First-principles data

ordered RbBr0.75I0.25 in Cmmm; HSE; conduction-band effective mass: 0.37 m₀
WCuAl in P4/nmm; HSE; density of states within about 0.4 eV of the Fermi energy: 0.258 states/eV per atom